DFT results

Task: estimate the RPBE on r2SCAN geometries result for Na solute in WC (space group P-6m2) (chemical potentials bounded by the elemental phases or spontaneous vacancy formation, competing compounds not considered) (remark: the same calculation in r2SCAN missed its lab check; may not be converged with the cell's size; this route is in doubt).
Answer: equilibrium Ea for W-vacancy-assisted diffusion from the ground-state site, W-rich 8.75 eV and equilibrium activation energy for diffusion by the W vacancy mechanism, relative to its most stable site (C-rich limit) 8.35 eV